First-principles data

Si: the Si(001) surface with 3 O added, structure 557d92 | DFT (r2SCAN) | energy relative to the starting structure -1.08 eV